According to DFT-r2SCAN, HfTiSi2 (Cmmm) (remark: doubtful) has a ⟨v$_F$⟩ of 4.047 10⁵ m/s.

At the DFT-PBEsol level, Ag2CoAl (P4/mmm) shows a ⟨v$_F$⟩ of 3.108 10⁵ m/s.